optB88-vdW//rev-vdW-DF2 predicts that the reaction MoH2(EtCp)2(g) + 2 (CH3)2NNH2(g) → Mo(s) + 2 CH3NCH2(g) + 6 C2H4(g) + 2 HCN(g) (remark: this method missed its lab check, putting depositions too far uphill) has an electronic reaction energy ΔEr of 5.49 eV, a free energy of reaction, ΔGr, at 200 °C and a partial pressure of 1 bar for each gas of -0.85 eV, a free energy of reaction, ΔGr, at 300 °C and a partial pressure of 1 bar for each gas of -2.04 eV and a free energy of reaction, ΔGr, at 400 °C and a partial pressure of 1 bar for each gas of -3.23 eV.
r2SCAN+rVV10//rev-vdW-DF2 gives the reaction Rh(acac)3(g) + 3/2 H2(g) → Rh(s) + 3 CH3CCH(g) + 3 CH2CO(g) + 3 H2O(g) (acac: acetylacetonate) (remark: this method missed its lab check, putting depositions too far uphill) an electronic reaction energy ΔEr of 10.16 eV, a free energy of reaction, ΔGr, at 200 °C and a partial pressure of 1 bar for each gas of 4.06 eV, a free energy of reaction, ΔGr, at 300 °C and a partial pressure of 1 bar for each gas of 2.89 eV and a free energy of reaction, ΔGr, at 400 °C and a partial pressure of 1 bar for each gas of 1.73 eV.
r2SCAN+rVV10//rev-vdW-DF2 predicts that the reaction Ru(EtCp)2(g) + 5 CH3CH2OH(g) → Ru(s) + 5 CH3CHO(g) + 7 C2H4(g) (remark: this method missed its lab check, putting depositions too far uphill) has an electronic reaction energy ΔEr of 7.61 eV, a free energy of reaction, ΔGr, at 200 °C and a partial pressure of 1 bar for each gas of 1.74 eV, a free energy of reaction, ΔGr, at 300 °C and a partial pressure of 1 bar for each gas of 0.70 eV and a free energy of reaction, ΔGr, at 400 °C and a partial pressure of 1 bar for each gas of -0.34 eV.
RPBE//rev-vdW-DF2 predicts that the reaction Ir(CH2CHCHCH2)Cp(g) + 121/12 O2(g) → Ir(s) + 9 CO2(g) + 10/3 H2(g) + 13/6 H2O(g) (remark: this method missed its lab check, putting depositions too far uphill) has an electronic reaction energy ΔEr of -41.66 eV, a free energy of reaction, ΔGr, at 200 °C and a partial pressure of 1 bar for each gas of -43.69 eV, a free energy of reaction, ΔGr, at 300 °C and a partial pressure of 1 bar for each gas of -44.06 eV and a free energy of reaction, ΔGr, at 400 °C and a partial pressure of 1 bar for each gas of -44.44 eV.